DFT results

According to TASK, an interfacial As dangling bond backed by three Ga, with H added, in HfO₂/GaAs(110) (1.1 Å into GaAs from interface 2, the lower-side (110) GaAs–HfO₂ interface) (remark: one site in one model; a lower structure may be missing; a nearby site is lower; a lower state of another sort isn't counted; includes a wider rearrangement of the stack; its depth differs with its charge; the same calculation in HSE06 missed its lab check) has a (0/-2) charge transition level above the VBM of GaAs of 1.48 eV.
At the r2SCAN level, an As vacancy near the interface of Al2O3 on As-terminated GaAs(001) (0.7 Å into the GaAs from interface 1, the upper As-terminated (001) face of GaAs against Al2O3, at a site bonded to 2 Al + 2 Ga) (remark: one site in one model; one charge is only metastable; includes a wider rearrangement of the stack; the defect moves or rebonds away from this site; the carrier is trapped on other atoms nearby; the same calculation in HSE06 missed its lab check) shows a (-1/-2) charge transition level above the VBM of GaAs of 1.28 eV.